Within LAK on r2SCAN geometries, an O atom (bonded to 3 In; 2.43 Å from the defect) at interstitial H (charge +1; as a hydroxyl; nearest metals In at 2.6 Å, In at 2.7 Å, In at 2.7 Å, Ga at 2.9 Å and In at 3.0 Å) in amorphous indium gallium zinc oxide with an atomic ratio of In:Ga:Zn = 10:1:1 (remark: such values missed their lab check; a learned potential made the glass) is found to have a ¹⁷O QCC (C_Q) of 5.11 MHz.

An O atom (bonded to 1 In, 1 Ga and 2 Zn; to 1 Ga and 2 Zn without the defect; 2.64 Å from the defect) at an O vacancy holding two H (charge 0; as two H on metals; the missing O was bonded to 3 Ga; nearest metals Ga at 1.6 Å, Ga at 2.1 Å, Ga at 2.8 Å, Ga at 2.9 Å and Zn at 3.3 Å) in amorphous phase of InGaZnO₄ (3 K/ps quench) was studied in HSE06 on r2SCAN geometries (remark: such values missed their lab check; a learned potential made the glass; includes a lasting rearrangement of the glass), where its ¹⁷O QCC (C_Q) equals 2.40 MHz.

An O atom (bonded to 2 In and 2 Zn; 3.08 Å from the defect) at interstitial H (charge -1; as H on metal; nearest metals In at 1.9 Å, Zn at 1.9 Å, Zn at 3.0 Å, In at 3.1 Å and In at 3.3 Å) in amorphous indium gallium zinc oxide with an atomic ratio of In:Ga:Zn = 5:1:6 was studied in LAK on r2SCAN geometries (remark: such values missed their lab check; a learned potential made the glass; usually not the lowest form at this charge), where its ¹⁷O QCC (C_Q) equals 2.76 MHz.

An O atom (bonded to 1 In, 1 Ga and 1 Zn; 2.89 Å from the defect) at interstitial H (charge +1; as a hydroxyl; nearest metals Zn at 2.3 Å, Zn at 2.4 Å, Zn at 2.8 Å, In at 2.9 Å and Zn at 2.9 Å) in amorphous indium gallium zinc oxide with an atomic ratio of In:Ga:Zn = 4:2:3 was studied in HSE06 on r2SCAN geometries (remark: such values missed their lab check; a learned potential made the glass; the sign means little, as η is near 1), where its ¹⁷O QCC (C_Q) equals 3.41 MHz.

Within HSE06 on r2SCAN geometries, an O atom (bonded to 1 In and 2 Ga; 3.69 Å from the defect) at an O vacancy holding one H (charge -1; as H on metal; the missing O was bonded to 2 In and 1 Ga; nearest metals Ga at 1.5 Å, In at 2.0 Å, In at 2.4 Å, Ga at 3.0 Å and Ga at 3.4 Å) in amorphous In-Ga oxide (In:Ga = 1:2) (remark: such values missed their lab check; a learned potential made the glass; metals trap two of the electrons, and in HSE06 such forms are almost never as stable as charge +1) is found to have a ¹⁷O QCC (C_Q) of 4.83 MHz.

An O atom (bonded to 4 Zn; 2.87 Å from the defect) at an O vacancy holding two H (charge 0; as two H on metals; the missing O was bonded to 2 Ga and 2 Zn; nearest metals Ga at 1.9 Å, Zn at 2.3 Å, Zn at 2.7 Å, Zn at 3.0 Å and Ga at 3.0 Å) in amorphous Ga-Zn mixed oxide with a molar Ga-to-Zn ratio of 1:1 was studied in DFT (r2SCAN) (remark: such values missed their lab check; a learned potential made the glass; the sign means little, as η is near 1), where its ¹⁷O QCC (C_Q) equals 1.33 MHz and its EFG asymmetry parameter η equals 0.97.

Within LAK on r2SCAN geometries, an O atom (neighbours In at 2.10 Å (which has 4 O), In at 2.12 Å (5 O), In at 2.21 Å (5 O); 2.67 Å from the defect) at an O vacancy holding one H (charge +1; as H on metal; the missing O was bonded to 3 In; nearest metals In at 2.2 Å, In at 2.2 Å, In at 2.3 Å, In at 3.8 Å and In at 3.8 Å) in amorphous form of In₂O₃ (remark: such values missed their lab check; a learned potential made the glass) is found to have a ¹⁷O QCC (C_Q) of 4.81 MHz and an EFG asymmetry parameter η of 0.31.